DFT results

Fm-3m Ir(100) on Fd-3m C(100) by r2SCAN+rVV10 with HSE06 band edges (remark: this method failed a lab check: a barrier's change between two metals on one substrate) → E_c − E_F at the interface 4.17 eV, E_F − E_v at the interface 1.14 eV
Sb(0001) contact on SrCl₂(111) by r2SCAN+rVV10 with HSE06 band edges (remark: this method failed a lab check: a barrier's change between two metals on one substrate) → E_c − E_F at the interface 2.76 eV, E_F − E_v at the interface 3.89 eV